Hf2CrN3 (space group P-3m1), (10-10)-oriented surface, 11.0 Å film / PBE / average nearest-neighbor distance 2.075 Å / film thickness (nucleus to nucleus) 9.781 Å / shortest interatomic distance 1.839 Å